Computed values

rhombohedral WTaCN (R3m) by MACE-MPA-0 (machine-learned potential) → C11 300.9 GPa, C12 326.8 GPa, C13 242.8 GPa, C33 439.8 GPa, C44 -294.5 GPa
tetragonal Hg5S2Se2Te (I-4m2) by PBE+D3(BJ) → ΔE_f -0.2 eV atom⁻¹
WMo2N3 (P-3m1) by PET-MAD-S 1.6 (machine-learned potential) → volume 10 Å3/atom
PdIr2Si3 (P4mm) by PBEsol (remark: doubtful: it includes the strain energy of another functional's geometry) → ΔE_f -0.5 eV atom⁻¹
triclinic Rh2FeCuF12 (P-1) by PBE → ΔE_f -1.7 eV atom⁻¹
rhombohedral SnPbSTe (R3m) by PET-OMat-S (machine-learned potential) → volume 30 Å3/atom
rhombohedral Co7Mo3W3 (R3m) by LDA (remark: doubtful: it includes the strain energy of another functional's geometry) → ΔE_f -0.1 eV atom⁻¹
tetragonal ordered ZnSe0.5Te0.5 (P-4m2), uniaxially strained by +2% along [110], zero transverse strain by PBE (remark: without LO-TO splitting) → ω_max(Γ) 178 cm^-1
cubic ZnMgTl2H6 (Fm-3m), under biaxial strain of +2.4% in the (110) plane by PBEsol → density 6.785 g/cm³, mean NN distance 2.061 Å, shortest Tl–neighbor distance in the first coordination shell 2.731 Å, maximum distance from Tl to its first-shell neighbors 2.831 Å, out-of-plane strain normal to (110) -1.236 %
SnHfZr2Te8, atomically thin sheet by PBE → lattice parameter a 7.009 Å, unit-cell parameter b 8.101 Å, mean NN distance 2.904 Å, thickness d from the bottommost to the topmost atom 3.576 Å, shortest Sn–neighbor distance in the first coordination shell 3.035 Å, maximum distance from Sn to its first-shell neighbors 3.054 Å
NaLiS2 (P3m1), +1.5% biaxial strain in the (0001) plane, other dimensions held by PBEsol → elastic strain energy 2.072 meV atom⁻¹, mean in-plane stress σ_∥ (positive = tensile) 1.245 GPa
rhombohedral AlYN2 (R-3m), in the YScN2 lattice by SCAN → hole effective mass (harmonic mean over directions) 0.460 m₀
orthorhombic Al2GaSb3 (Imm2) by SevenNet-l3i5+D3(BJ) (machine-learned potential) → volume 29 Å3/atom
orthorhombic Zn3S2Se (Imm2), under biaxial strain of -3% in the (010) plane by MACE-MPA-0 (machine-learned potential) → volume 21 Å3/atom
MnRuGa2 (P4/mmm) by PET-OMat-S (machine-learned potential) → lowest ω_opt(Γ) (< 0 if imaginary) 131.7 cm^-1
Sc2InGa3N6 (Pm), +1% biaxial strain in the (001) plane by PET-OMAD-S (machine-learned potential) → elastic strain energy 2.910 meV atom⁻¹, mean in-plane stress σ_∥ (positive = tensile) 4.311 GPa